Formula	Symmetry	Case	Method	Remark	Result
aluminum iodide (AlI3)	P2_1/c	-	r²SCAN+rVV10//rev-vdW-DF2	not checked against measurements	ΔHf(298 K) from Al(s) and I2(g, 1 bar), harmonic approximation -1.022 eV per atom
gas-phase dissociation ZrCl2(NMe2)⁺ → ZrCl(NMe2) + Cl⁺	-	-	ωB97M-V//ωB97X-D3(BJ)	not checked against measurements; a ground state's spin is unsure	ΔE of dissociation at 0 K 11.65 eV
H_i in a-In-Ga-Zn-O (In:Ga:Zn = 2:1:2)	-	161-atom sample no. 5	HSE	a learned potential made the glass; the activation energy is too high, to judge by measurements	long-range Em from the lowest-energy site in the +1 charge state 1.46 eV
amorphous multicomponent oxide with In, Ga and Zn cations in a mole ratio of 1:1:2	-	O vacancy (charge +1; the missing O was bonded to 1 Ga and 3 Zn; nearest metals Ga at 1.8 Å, Zn at 2.1 Å, Zn at 2.2 Å, Zn at 2.2 Å and In at 2.9 Å)	HSE	not checked against measurements; a learned potential made the glass; it may ionize in a larger cell	excess energy over the mean of the next higher and next lower charge states (positive means never the ground state) 1.06 eV
amorphous multicomponent oxide with In, Ga and Zn cations in a mole ratio of 2:1:1	-	O atom (bonded to 1 In, 1 Ga and 1 Zn; 2.56 Å from the defect) at interstitial H (charge -1; as H on metal; nearest metals Zn at 1.7 Å, Zn at 1.7 Å, In at 2.5 Å, Ga at 3.0 Å and Zn at 3.2 Å)	HSE06 on r²SCAN geometries	such values missed their lab check; a learned potential made the glass; usually not the lowest form at this charge	NQCC C_Q for ¹⁷O 5.42 MHz
wurtzite gallium nitride	-	P–vacancy complex (P_N–Va_N), charge 0, spin 1/2, about Cs symmetry, nucleus: Ga with 3 N at 1.96 to 1.97 Å and 1 Ga at 2.65 Å, 3.2 Å from the atom with the most spin	DD-PBE0 on HSE06 geometries	the isotropic part lacks core polarization	gallium-69 contact hyperfine constant 499 MHz; axial hyperfine coupling constant b of ⁶⁹Ga (with A∥ = a + 2b) 27.0 MHz
Ir	Fm-3m	free-standing 1.11 nm thick (111) film, 5 atomic layers, with 7.8 F atoms/nm² adsorbed in an ordered layer on the top face	r²SCAN	not checked against measurements	energy of adsorption per fluorine atom from 1/2 F2, negative when bound, neglecting zero-point vibrations -2.49 eV
bare Mo(110)	-	reaction Mo(NMe2)4 → Mo(NMe2)3* + NMe2* (Mo(NMe2)4 = tetrakis(dimethylamido)molybdenum) at a full inhibitor layer of (dimethylamino)trimethylsilane (bound by SiMe3(NMe2) → SiC5H14N* + ½ H2; 2.0 per nm²), less one molecule per cell,, 1.54 nm² cell, gas at 10 Pa	transition-state theory on optB88-vdW//r²SCAN+rVV10	not checked against measurements; with estimated vibrations	common logarithm of the net per-site reaction rate in s⁻¹ at 150 °C, competition from other reactions ignored 4.2; common logarithm of the net per-site reaction rate in s⁻¹ at 250 °C, competition from other reactions ignored 4.1; common logarithm of the net per-site reaction rate in s⁻¹ at 350 °C, competition from other reactions ignored 3.9
I/Ag(111) with 6.9 I atoms nm⁻² adsorbed on the originally clean surface	-	0.86 nm² cell	r²SCAN+rVV10	a rebuilt layer, which a real surface needn't reach	average Bader charge before modification on lifted surface Ag bonded to 3 added I -0.02 e; mean net Bader charge after modification, lifted surface Ag atoms bonded to 3 added I atoms 0.27 e; avg. d(Ag–Ag) of intact backbonds before modification (lifted surface Ag bound to 3 added I) 2.882 Å; mean Ag–Ag back-bond length after modification (intact bonds, lifted surface Ag bound to 3 added I) 2.878 Å
glassy Zn2SiO4	-	reaction Si-O + H2O → Si-OH + H-O of one molecule with one Si-O bond, at one 1.62 Å bond picked for a low transition state, with the attacked Si bonded to 4 O, and the leaving O to 1 Si and 2 Zn at angles of 95° and 142° to the bond	r²SCAN+rVV10	barely checked against measurements; a learned potential made the glass; other bonds change too; probably about 0.2 eV too low, to judge by coupled cluster on molecules; the search is unsure in glasses with a metal; includes the molecule's move from another atom, where it may react more easily; the attacked bond doesn't fully break	ΔE‡ relative to the molecule's lowest minimum beside the bond 0.65 eV
elementary step CH3C(O)NCH* + O* → CH3C(O)NC* + OH* on Ru(0001)	-	-	rev-vdW-DF2	this method missed its lab check	ETS − EIS, with the reactants adsorbed separately as the initial state 1.76 eV
gas-phase dissociative ionization e⁻ + GeMe3(acac) → GeMe3⁺ + acac + 2 e⁻	-	acac: acetylacetonato	B2GP-PLYP-D3(BJ)//ωB97X-D3(BJ)	not checked against measurements	thermochemical threshold at 0 K 9.74 eV
gaseous In(OH)	-	name: hydroxoindium	ωB97M-V without VV10//ωB97X-D3(BJ)	not checked against measurements	α_iso (static, electronic) 7.32 Å³
β-silicon nitride	-	O–Si complex (O_N–Si_N), charge -2, C1 symmetry	r²SCAN	-	average O–Si bond length over 2 bonds to the defect O 1.634 Å; net spin magnetic moment 0 Bohr magnetons
single N-for-O substitution in a low-density model of amorphous InGaZnO4 at 4.75 g/cm³	-	Fermi level at the conduction band minimum, against ½N2 and ½O2	HISS	a learned potential made the glass; not checked against measurements, and a related check on crystals missed	site-to-site variation (standard deviation) of ΔHf for the defect with charge +1 0.53 eV; site-to-site variation (standard deviation) of ΔHf for the defect with charge -1 0.31 eV
SF6 on the 2×1 Si(100) surface, each dimer half OH- and half H-terminated, with the OH ends all on one side of the row	-	coverage 0.85 per nm², intact	r²SCAN+rVV10	not checked against measurements; at best metastable, as a reacted form is lower in r2SCAN+rVV10	adsorption energy E_ads (negative = exothermic) -0.26 eV